DFT results

Formula & Symmetry & Method & Lowest optical phonon frequency at Γ (imaginary shown as negative) [cm⁻¹] & Lattice thermal conductivity at 300 K, averaged over x, y and z [W m⁻¹ K⁻¹] & Lattice contribution to the thermal conductivity normal to the c axis at 300 K [W m⁻¹ K⁻¹] & Lattice thermal conductivity parallel to c (300 K) [W m⁻¹ K⁻¹] & Lattice thermal conductivity (κ$_{xx}$ + κ$_{yy}$ + κ$_{zz}$)/3 at 300 K with one isotope per element [W m⁻¹ K⁻¹] \\
\hline
NaNbTe2 & P-6m2 & PET-OMat-S (machine-learned potential) & 95.35 & 3.814 & 5.047 & 1.346 & 3.864 \\